We ran PBEsol ΔSCF on HSE06 geometries on a Si atom (bonded to 3 O at 1.62 to 1.64 Å and 1 Si at 2.36 Å; 0.2 Å into the amorphous SiO2 from the interface) in a stack of nitrided SiO2/Si(001) (remark: atoms' shifts narrowly missed their lab check; one small model of the interface; the frozen core made Si's shifts 12% too large in test molecules; includes this model's interface dipole) and found that its Si 2p chemical shift from the average binding energy in the bulk-like region of the elemental Si is 2.36 eV, its Si 2p BE shift due to initial-state effects, relative to the average BE inside the Si is 1.19 eV and its screening contribution to the Si 2p binding energy shift relative to the average in the interior of the Si layer is 1.17 eV.